HfZrIn (space group P4/nmm, no. 129), -3.6% isotropic strain within the (110) plane by r2SCAN => average volume per atom 22.0 A^3/atom
Ta2TiNi6Al3 (space group Immm) by HSE06 => density of states within about 0.4 eV of the Fermi energy 0.483 states/eV per atom, TiNi2Al–TaNi2Al mixing energy (Fm-3m endmembers as reference) 3.190 meV/atom
BeCd3Te3Se (space group R3m, no. 160) by MS2 (remark: doubtful: it includes the strain energy of another functional's geometry) => ΔEf -0.43 eV/atom
γ-CsSnBr3 by SCAN+rVV10 => theoretical VBM–CBM gap 2.69 eV
Na2MgCdAs2 (space group P-4m2, no. 115) by PBEsol+D3(BJ) => average volume per atom 21.7 A^3/atom
chalcostibite CuSbS2 (space group Pnma, no. 62), -1.5% strain applied along the [100] axis by r2SCAN => theoretical VBM–CBM gap 0.95 eV; vs expt.: CuSbS2 (Pnma): band gap = 1.5 eV (direct, p-type)
GeSi9C2 (space group Pmm2), +2.4% uniaxial strain along [100], other dimensions held by PET-MAD-S 1.6 (machine-learned potential) (remark: without LO-TO splitting) => highest phonon wavenumber at q = 0 (without LO–TO splitting) 644 1/cm
InBiS3 (space group C2/m, no. 12) by LDA (remark: without LO-TO splitting) => highest phonon wavenumber at q = 0 (without LO–TO splitting) 300 1/cm
Li2CaMgBr5Cl (space group P1) by PBEsol => average volume per atom 24.6 A^3/atom
Na2GeN2 (space group I4/mmm, no. 139) by r2SCAN (remark: without LO-TO splitting) => highest phonon wavenumber at q = 0 (without LO–TO splitting) 979 1/cm
Ba2CdTeO6 (space group R-3, no. 148), +3.6% equibiaxial strain in (0001), other strain components zero by SevenNet-0+D3(BJ) (machine-learned potential) => E_strain 26.81 meV/atom, mean biaxial stress (tension positive) 7.343 GPa
InGaBSb3 (space group Imm2, no. 44) by PET-MAD-S 1.6 (machine-learned potential) => average volume per atom 26.7 A^3/atom